Computed values

Calculations on AgAu5TaNbS8 (space group P-4m2) with hybrid DFT (HSE06) (remark: doubtful: it includes the strain energy of another functional's geometry) yield an energy of mixing from Ag6TaNbS8 and Au6TaNbS8 in the P-4m2 structure of 2.48 meV/atom.